Formula, Space group, Method, Result
NaPu₃Br₈, No. 166, r2SCAN+rVV10, energy per unit area required to peel a layer from the bulk 11.0 meV/Å^2; energy cost per atom of exfoliating a layer 61 meV atom⁻¹; N(E_F) of the monolayer 0.54 per eV per atom; monolayer work function 3.93 eV
C18H18Cu3N18Na2O6, P-1, r2SCAN+rVV10, energy per unit area required to peel a layer from the bulk 14.1 meV/Å^2; energy cost per atom of exfoliating a layer 16 meV atom⁻¹; monolayer IP 5.34 eV; electron affinity of the monolayer 4.31 eV
MgPtF₆, No. 12, r2SCAN+rVV10, energy per unit area required to peel a layer from the bulk 18.6 meV/Å^2; energy cost per atom of exfoliating a layer 55 meV atom⁻¹; monolayer IP 8.59 eV; electron affinity of the monolayer 5.59 eV
SnNb₄Se₈, No. 12, r2SCAN+rVV10, energy per unit area required to peel a layer from the bulk 26.7 meV/Å^2; energy cost per atom of exfoliating a layer 43 meV atom⁻¹; N(E_F) of the monolayer 0.45 per eV per atom; monolayer work function 5.65 eV; overall nucleus-to-nucleus thickness of the 2D sheet 10.91 Å
HfTa2Se6, C2/m, r2SCAN+rVV10, energy per unit area required to peel a layer from the bulk 22.6 meV/Å^2; energy cost per atom of exfoliating a layer 83 meV atom⁻¹; interlayer binding energy for an energetically more favourable stacking 23.1 meV/Å^2; N(E_F) of the monolayer 0.52 per eV per atom; monolayer work function 5.02 eV
Sb₂OSe₂, No. 12, r2SCAN+rVV10, energy per unit area required to peel a layer from the bulk 25.1 meV/Å^2; energy cost per atom of exfoliating a layer 108 meV atom⁻¹; monolayer IP 5.27 eV
Ce(SO₄)₂·4H₂O, No. 70, r2SCAN+rVV10, energy per unit area required to peel a layer from the bulk 48.9 meV/Å^2; energy cost per atom of exfoliating a layer 71 meV atom⁻¹; exfoliation energy without layer relaxation 60.5 meV/Å^2; monolayer IP 7.29 eV
FePS₃, No. 12, r2SCAN+rVV10, energy per unit area required to peel a layer from the bulk 17.8 meV/Å^2; energy cost per atom of exfoliating a layer 54 meV atom⁻¹; monolayer IP 5.55 eV; electron affinity of the monolayer 4.93 eV
CaCo₂Mn₄O₁₂, No. 1, r2SCAN+U+rVV10, energy per unit area required to peel a layer from the bulk 23.6 meV/Å^2; energy cost per atom of exfoliating a layer 26 meV atom⁻¹; monolayer IP 8.74 eV; electron affinity of the monolayer 6.29 eV
NaPH₂Se₂, No. 12, r2SCAN+rVV10, energy per unit area required to peel a layer from the bulk 16.4 meV/Å^2; energy cost per atom of exfoliating a layer 51 meV atom⁻¹; monolayer IP 5.86 eV; electron affinity of the monolayer 2.66 eV
Sr(ClO2)2, Ccce, r2SCAN+rVV10, energy per unit area required to peel a layer from the bulk 20.1 meV/Å^2; energy cost per atom of exfoliating a layer 50 meV atom⁻¹; monolayer IP 5.02 eV; electron affinity of the monolayer 1.67 eV
Ag3ZrBr8, R-3m, r2SCAN+rVV10, energy per unit area required to peel a layer from the bulk 13.3 meV/Å^2; energy cost per atom of exfoliating a layer 62 meV atom⁻¹; N(E_F) of the monolayer 0.57 per eV per atom; monolayer work function 6.59 eV
AgSeO₃, No. 12, r2SCAN+rVV10, energy per unit area required to peel a layer from the bulk 20.6 meV/Å^2; energy cost per atom of exfoliating a layer 50 meV atom⁻¹; monolayer IP 5.92 eV; electron affinity of the monolayer 5.41 eV; overall nucleus-to-nucleus thickness of the 2D sheet 4.52 Å
PS2, C2, r2SCAN+rVV10, energy per unit area required to peel a layer from the bulk 15.2 meV/Å^2; energy cost per atom of exfoliating a layer 73 meV atom⁻¹; monolayer IP 6.02 eV; electron affinity of the monolayer 3.53 eV
CaTi₈Se₁₆, No. 164, r2SCAN+rVV10, energy per unit area required to peel a layer from the bulk 23.6 meV/Å^2; energy cost per atom of exfoliating a layer 41 meV atom⁻¹; N(E_F) of the monolayer 0.43 per eV per atom; monolayer work function 5.27 eV; net magnetic moment of the monolayer 1.38 μB per formula unit
MnGe₂Se₄, No. 166, r2SCAN+rVV10, energy per unit area required to peel a layer from the bulk 21.1 meV/Å^2; energy cost per atom of exfoliating a layer 36 meV atom⁻¹; N(E_F) of the monolayer 0.24 per eV per atom; monolayer work function 5.18 eV; overall nucleus-to-nucleus thickness of the 2D sheet 9.70 Å
P₂TeSe₆, No. 146, r2SCAN+rVV10, energy per unit area required to peel a layer from the bulk 16.5 meV/Å^2; energy cost per atom of exfoliating a layer 66 meV atom⁻¹; monolayer IP 5.99 eV
MgSe, R-3m, r2SCAN+rVV10, energy per unit area required to peel a layer from the bulk 7.3 meV/Å^2; energy cost per atom of exfoliating a layer 30 meV atom⁻¹; interlayer binding energy for an energetically more favourable stacking 18.0 meV/Å^2; monolayer IP 6.58 eV
AgI, No. 129, r2SCAN+rVV10, energy per unit area required to peel a layer from the bulk 15.3 meV/Å^2; energy cost per atom of exfoliating a layer 74 meV atom⁻¹; monolayer IP 5.95 eV; electron affinity of the monolayer 3.45 eV
TiNb₂S₆, No. 12, r2SCAN+rVV10, energy per unit area required to peel a layer from the bulk 23.8 meV/Å^2; energy cost per atom of exfoliating a layer 79 meV atom⁻¹; N(E_F) of the monolayer 0.47 per eV per atom; monolayer work function 5.55 eV; overall nucleus-to-nucleus thickness of the 2D sheet 3.06 Å
ZrMo2O8, P-3m1, r2SCAN+rVV10, energy per unit area required to peel a layer from the bulk 29.4 meV/Å^2; energy cost per atom of exfoliating a layer 81 meV atom⁻¹; monolayer IP 9.17 eV; electron affinity of the monolayer 5.43 eV
Rb₂ZrBr₈, No. 12, r2SCAN+rVV10, energy per unit area required to peel a layer from the bulk 7.2 meV/Å^2; energy cost per atom of exfoliating a layer 51 meV atom⁻¹; interlayer binding energy for an energetically more favourable stacking 9.6 meV/Å^2; monolayer IP 7.21 eV
NiSn₂F₆, No. 147, r2SCAN+U+rVV10, energy per unit area required to peel a layer from the bulk 20.8 meV/Å^2; energy cost per atom of exfoliating a layer 68 meV atom⁻¹; monolayer IP 7.27 eV
GaBr, No. 12, r2SCAN+rVV10, energy per unit area required to peel a layer from the bulk 9.7 meV/Å^2; energy cost per atom of exfoliating a layer 49 meV atom⁻¹; monolayer IP 4.82 eV; electron affinity of the monolayer 3.83 eV; overall nucleus-to-nucleus thickness of the 2D sheet 3.75 Å